Simulation summary

crystal	space group	theory	cell volume per atom [Å³ per atom]
orthorhombic BeZnS2	Pmn21	r²SCAN-L	16.8